compound, space group, case, theory, result
Nb3Co8Ni, P3m1, pressure: 12 GPa, DFT (PBEsol), DOS near EF (about ±0.4 eV) 1.238 states/eV per atom; spin polarization ratio near the Fermi energy -3.49 %; maximum site-projected spin moment 0.382 Bohr magnetons
Co2Ni9As, P4/mmm, -0.8% (001) biaxial strain, v2-sregTM, DOS near EF (about ±0.4 eV) 1.053 states/eV per atom; spin polarization ratio near the Fermi energy -60.75 %; maximum site-projected spin moment 1.868 Bohr magnetons
Fe7Mo6, R-3m, -, HSE12, DOS near EF (about ±0.4 eV) 0.463 states/eV per atom; spin polarization ratio near the Fermi energy 5.38 %; maximum site-projected spin moment 3.143 Bohr magnetons
C4N5Se3, P-1, pressure: 4.5 GPa, optB88-vdW, DOS near EF (about ±0.4 eV) 0.155 states/eV per atom
Hf4Zn2In5, P2/m, -, r2SCAN-L, DOS near EF (about ±0.4 eV) 0.395 states/eV per atom
Hf4WSe8Te2, P3m1, -, r2SCAN+rVV10, DOS near EF (about ±0.4 eV) 0.265 states/eV per atom
Sn2MnTe4, C2/m, UUD spin structure, DFT-LDA, DOS near EF (about ±0.4 eV) 0.505 states/eV per atom; spin polarization ratio near the Fermi energy 1.41 %; maximum site-projected spin moment 3.376 Bohr magnetons; ΔE vs. the calculation with initially parallel spins -18.45 meV per Mn atom
NdRh6Ge4, P-6m2, -, DFT (PBEsol), DOS near EF (about ±0.4 eV) 0.421 states/eV per atom